Simulation summary

## hafnium oxide (110) (Fm-3m) (distorted by relaxation)/silver (110) (Fm-3m) stack
r2SCAN+rVV10 results
remark: it rests on a soft mode; this method missed its lab check
film k-value (static, out-of-plane): 35.5